Simulation summary

formula  system  theory  remark  valence band maximum below the vacuum level [eV]
SnBiInTe4  2D sheet, +1.5% in-plane biaxial strain  DFT-PBE  doubtful  4.95
cobalt(II) bromide (CoBr2)  2D sheet  hybrid DFT (HSE06)  -  7.04
Al6Se5S  2D sheet  rev-vdW-DF2  -  6.09
Sn2Ge2S3Te  2D sheet  DFT (LDA)  doubtful  4.84
gallium selenide (GaSe)  2D sheet  PBE0@PBE  -  6.65
LiO4Cl  2D sheet  DFT (LDA)  -  8.06
Bi3SbTe6  sheet  MS2  -  5.30
silicon phosphide (SiP)  2D sheet  LAK  -  6.15